DFT results

formula & symmetry & case & theory & calculated bandgap [eV] & lab value \\
\hline
ordered Ba0.5Sr1.5MgSb2 & Cm & - & evGW@r²SCAN & 1.62 & - \\
AuSCl & P-1 & - & optPBE-vdW & 0.39 & - \\
ordered In0.125Ga0.875Se0.75S0.25 & P3m1 & at 1.5 GPa & DD-r²SCANH & 2.03 & - \\
Ir2Au & Fd-3m & - & PBEsol+SOC & 0.00 & - \\
Zr2Ti2Pd3PtSi4 & Fmm2 & - & HSE & 1.11 & - \\
Ra2AuInO4 & P4/mmm & +1.5% biaxial strain in the (110) plane & HSE & 2.59 & - \\
TaRuIrAl & Pmmm & - & HSE & 0.00 & - \\
Lu2InSn3O6 & C2/m & -2% biaxial strain parallel to (010) & HSE & 0.00 & - \\
SrZn4S5 & C2/m & - & HSE & 2.12 & - \\
Cs2Se & Fm-3m & constrained to the Cs2S lattice & revM11 & 5.90 & - \\
LiAgSe & Pmn2_1 & - & vdW-DF-C09 & 0.64 & - \\
ordered In0.2Ga0.8As & R3m & - & HSE & 0.83 & In0.2Ga0.8As (alloy, F-43m): band gap = 1.13 eV (film, 300 K, direct; epitaxial single crystal on (100) GaAs, n = 1e17-1e18 cm-3, electroreflectance) \\
Al7As6Sb & R3m & - & HSE & 1.14 & - \\
SnMoS3Te & P3m1 & - & DFT-LDA & 0.00 & - \\
Sc3N2 & R-3m & - & PBEsol+SOC & 0.00 & - \\
PtAg2Cu4 & I4/mmm & - & vdW-DF-cx & 0.00 & - \\
Ta4AlGe & I422 & - & HSE & 0.00 & - \\
Nb4AlC2As & P-6m2 & - & HSE & 0.00 & - \\
ordered CaZnSi0.5Ge0.5 & P-6m2 & - & r²SCAN & 0.00 & - \\
MgZnGaAl2 & I4mm & - & HSE & 0.00 & - \\
2H delafossite AuAlO2 & - & - & HSE & 1.78 & - \\
AgBC4N4 & P-43m & +2.25% [111] uniaxial strain, lateral dimensions fixed & RS-DDH & 8.23 & - \\
Co4Ni & Immm & +2.4% biaxial strain parallel to (100) & MS0 & 0.00 & - \\
wurtzite ZnS & P6_3mc & - & DD-RSH-CAM & 4.02 & band gap = 3.91 eV (2H, 2 K, gap at Gamma) \\
In4GaP4Sb & R3m & - & GGA-PBEsol & 0.00 & - \\
In2ScAlAs4 & R3m & constrained to the In2GaAlAs4 lattice & rev-vdW-DF2 & 0.89 & - \\
ScSF & Pnma & - & DD-r²SCANH & 3.61 & - \\
Pb2BeSSe2 & Imm2 & - & GGA-PBEsol & 0.00 & - \\
orthorhombic CsPbBr3 & - & uniaxially strained by +1.6% along [001] & HSE & 3.77 & - \\
W3S8O & Cmmm & at 8 GPa & vdW-DF-cx & 0.00 & - \\
Ba2TlTaO6 & Fm-3m & - & GGA-PBEsol & 2.57 & - \\
BeHgPb2As4 & I-42m & - & DFT-LDA & 0.00 & - \\